When PdCoSi2 [P2_1, No. 4] (-1.5% isotropic strain within the (001) plane) is calculated with PET-OMat-S (machine-learned potential), the ΔE vs. the undeformed cell is 3.099 meV/atom and the avg. in-plane stress (+ = tension) is -2.604 GPa. When GaScP2O8 [P-4, No. 81] (+1% isotropic strain within the (001) plane) is calculated with PBE (remark: doubtful: it includes the strain energy of another functional's geometry), the ΔE vs. the undeformed cell is -0.692 meV/atom. We ran LDA on ZrCaC4 [P-1, No. 2] (+2.4% isotropic strain within the (001) plane) (remark: doubtful: it includes the strain energy of another functional's geometry) and found that its ΔE vs. the undeformed cell is 10.70 meV/atom. When GaScO3 [P6_3/mmc, No. 194] (uniaxial [0001] strain of +1%) is calculated with PBEsol, the ΔE vs. the undeformed cell is 0.581 meV/atom and the uniaxial tensile stress (negative in compression) is 1.901 GPa. When TlCsCl3 [Fm-3m, No. 225] (-2% isotropic strain within the (001) plane) is calculated with SevenNet-l3i5 (machine-learned potential), the ΔE vs. the undeformed cell is 3.838 meV/atom and the avg. in-plane stress (+ = tension) is -0.889 GPa. We ran PET-OMAD-S (machine-learned potential) on Sr2Pd5Cd5 [P-6m2] (+1.2% biaxial strain in the (0001) plane) and found that its ΔE vs. the undeformed cell is 2.227 meV/atom and its avg. in-plane stress (+ = tension) is 1.399 GPa. We ran MACE-MPA-0 (machine-learned potential) on Al7NiPt2Ru4 [P4mm, No. 99] (uniaxial [110] strain of -0.8%) and found that its ΔE vs. the undeformed cell is 0.699 meV/atom and its uniaxial tensile stress (negative in compression) is -2.062 GPa. When ZrCe2O6 [Immm, No. 71] (+1.5% isotropic strain within the (100) plane) is calculated with MACE-MPA-0 (machine-learned potential), the ΔE vs. the undeformed cell is 4.783 meV/atom and the avg. in-plane stress (+ = tension) is 3.964 GPa.